DFT results

compound & space group & system & theory & result \\
\hline
CO2 & R-3m & - & PBEsol+D3(BJ) & frequency of the lowest Γ-point optical mode (negative values denote imaginary frequencies) 157.5 cm^-1 \\
CeLiGe & P63/mmc & - & PET-OMat-S (machine-learned potential) & frequency of the lowest Γ-point optical mode (negative values denote imaginary frequencies) 24.66 cm^-1 \\
GeSi$_3$Sn$_4$ & No. 160 & - & DFT-HSE06 & frequency of the lowest Γ-point optical mode (negative values denote imaginary frequencies) 31.33 cm^-1 \\
AgLi$_3$Te & No. 176 & - & SevenNet-l3i5 (machine-learned potential) & frequency of the lowest Γ-point optical mode (negative values denote imaginary frequencies) -72.83 cm^-1 \\
ScIn2S4Br & C2/m & on the lattice of ScBi2S4Br & DFT-HSE06 & frequency of the lowest Γ-point optical mode (negative values denote imaginary frequencies) -120.5 cm^-1 \\
CoGaLa$_2$ & No. 160 & - & DFT-HSE06 & frequency of the lowest Γ-point optical mode (negative values denote imaginary frequencies) 95.52 cm^-1 \\
Y2InSi & Amm2 & - & DFT-PBEsol & frequency of the lowest Γ-point optical mode (negative values denote imaginary frequencies) 98.95 cm^-1; EPC constant λ 0.295; electronic MFP λ$_e$ (T = 300 K) 5.558 nm \\
RbRhSe2 & R-3m & - & DFT-r2SCAN & frequency of the lowest Γ-point optical mode (negative values denote imaginary frequencies) 74.19 cm^-1; lattice thermal conductivity at 300 K, averaged over x, y and z 5.088 W/(m·K); κ$_{lat}$ ⊥ c at 300 K 6.285 W/(m·K); c-axis lattice thermal conductivity at 300 K 2.692 W/(m·K); orientation-averaged phonon thermal conductivity at 300 K for isotopically pure material 5.168 W/(m·K) \\
Cl$_2$Mg$_2$S & No. 166 & - & r2SCAN+D3(BJ) & frequency of the lowest Γ-point optical mode (negative values denote imaginary frequencies) 100.6 cm^-1; lattice thermal conductivity at 300 K, averaged over x, y and z 6.253 W/(m·K); κ$_{lat}$ ⊥ c at 300 K 8.811 W/(m·K); orientation-averaged phonon thermal conductivity at 300 K for isotopically pure material 6.395 W/(m·K) \\
As$_4$BGa$_3$ & No. 115 & - & GFN1-xTB (tight binding) & frequency of the lowest Γ-point optical mode (negative values denote imaginary frequencies) 44.83 cm^-1 \\
Ge$_2$MoSi$_2$W & No. 38 & - & PET-OMat-S (machine-learned potential) & frequency of the lowest Γ-point optical mode (negative values denote imaginary frequencies) 140.5 cm^-1 \\
PtRh$_2$Ru & No. 119 & [001] axis strained uniaxially by +0.5% & DFT-r2SCAN & frequency of the lowest Γ-point optical mode (negative values denote imaginary frequencies) 156.8 cm^-1 \\
NTi$_4$ & No. 65 & - & MACE-MPA-0 (machine-learned potential) & frequency of the lowest Γ-point optical mode (negative values denote imaginary frequencies) 72.39 cm^-1 \\
GeSi$_5$ & No. 12 & - & DFT-r2SCAN & frequency of the lowest Γ-point optical mode (negative values denote imaginary frequencies) 92.03 cm^-1 \\
MgS$_2$Zn & No. 122 & [110] axis strained uniaxially by +3% & HISS & frequency of the lowest Γ-point optical mode (negative values denote imaginary frequencies) 110.2 cm^-1 \\
IrKTe$_2$ & No. 164 & - & DFT-HSE06 & frequency of the lowest Γ-point optical mode (negative values denote imaginary frequencies) 88.33 cm^-1 \\
MoSi2C3 & I-4m2 & - & DFT-r2SCAN & frequency of the lowest Γ-point optical mode (negative values denote imaginary frequencies) 177.9 cm^-1 \\
CuMgZn$_2$ & No. 65 & - & MACE-MPA-0 (machine-learned potential) & frequency of the lowest Γ-point optical mode (negative values denote imaginary frequencies) 92.77 cm^-1 \\
AgO$_2$Sr & No. 123 & +1.6% axial strain along [001] at fixed cross-section & BEEF-vdW & frequency of the lowest Γ-point optical mode (negative values denote imaginary frequencies) 55.17 cm^-1 \\
Fe$_6$SiZn & No. 123 & in the unit cell of Fe$_6$SnSi & PET-OMat-S (machine-learned potential) & frequency of the lowest Γ-point optical mode (negative values denote imaginary frequencies) 82.31 cm^-1 \\
ZnHg4STe4 & Imm2 & - & DFT-PBEsol & frequency of the lowest Γ-point optical mode (negative values denote imaginary frequencies) 13.36 cm^-1 \\
Ca2Pt3Zn & R-3m & - & PET-OMAD-S (machine-learned potential) & frequency of the lowest Γ-point optical mode (negative values denote imaginary frequencies) 71.35 cm^-1 \\
LuHCl & R-3m & - & rVV10 & frequency of the lowest Γ-point optical mode (negative values denote imaginary frequencies) 63.05 cm^-1 \\
AgAlCuPt & No. 47 & - & SevenNet-l3i5 (machine-learned potential) & frequency of the lowest Γ-point optical mode (negative values denote imaginary frequencies) 79.92 cm^-1 \\